Computed values

compound, space group, system, functional, calculated band gap [eV]
MoWAl, I4mm, on the lattice of MoCrAl, optB88-vdW, 0.00
InAlAsSb, "Pm, monoclinic", fixed InGaAsSb cell, DFT-PBE, 0.00